{"compound": "gadolinium(III) telluride", "space_group": "Pnma", "system": "(100) facet, 11.9 Å thick", "method": "HSE", "remark": "doubtful: it includes the strain energy of another functional's geometry", "surface energy γ [J/m²]": 0.28}